Computed values

We ran PBEsol on HSE06 geometries on a complex of O-site F and Zr-site Nb in m-zirconia (charge +1, spin 1/2, on the O site with 3 Zr at a mean 2.09 Å, about C1 symmetry, nucleus: O with 1 Nb at 1.99 Å and 2 Zr at 2.11 to 2.18 Å, 1.99 Å from the atom with the most spin) and found that its ¹⁷O isotropic hyperfine coupling constant is 3.71 MHz, its uniaxial hyperfine constant b of the oxygen-17 nucleus (A∥ = a + 2b) is -1.75 MHz, its ¹⁷O NQCC is -1.30 MHz and its spin density integrated over the atom's Voronoi cell is 0.021 electrons.
When the band of the Si-N stretch of NH2 bonded to Hf and Si (mixed with the Si-N stretch of NH bonded to Hf and Si; symmetric Si-N stretch of N bonded to Hf and two Si; the higher in wavenumber of 2 such; 2 modes per cell) at the reacting site after the step N-H* + N-HfCl3* → (N)2HfCl2* + HCl (earlier: HfCl4 binds at N-H and loses Cl as HCl) on β-Si3N4(0001) with 6.0 NH2/nm² and 6.0 NH/nm² (1.5 nm² surface cell) is calculated with rev-vdW-DF2 (remark: not checked against measurements; the product may have lower forms), the infrared intensity per cell for polarization perpendicular to the surface is 38 km/mol.
We ran harmonic transition-state theory on r²SCAN+rVV10//rev-vdW-DF2 on the step Co(CH3CH(CH3)NC(CH3)NC(CH3)CH3)* → Co* + CH3CH(CH3)NC(CH3)NC(CH3)CH3* on the (100) face of CoSi, Co/Si-terminated (remark: the same calculation in rev-vdW-DF2 missed its lab check on barriers; the energy of spin polarization is rev-vdW-DF2's; the path may rise further; only an estimate, as no saddle converged; the slab's lower magnetic state isn't used) and found that its log10 of the forward rate constant in s⁻¹ at 200 °C is 1.0, its log10 of the forward rate constant in s⁻¹ at 300 °C is 3.1, its log10 of the forward rate constant in s⁻¹ at 400 °C is 4.6 and its log10 kb (s⁻¹ per site, unit coverages) at 300 °C is 9.3.
When vacancy-compensated Zn-doped Hf0.5Zr0.5O2 (monoclinic, P21/c) with 3.12% Zn on cation sites and 1.56% vacancies on O sites (in-plane lattice fixed to the polar phase's (001) plane at -2% biaxial strain, most stable orientation of this phase, one Zr16Hf15ZnO63 special quasirandom structure) is calculated with HSE06 on r²SCAN+rVV10 geometries (remark: not checked against measurements), the top of the occupied states relative to that of the polar orthorhombic Pca2_1 film, anion-aligned is -0.07 eV and the lowest unoccupied level relative to that of the polar Pca21 film, aligned at the anions is 0.06 eV.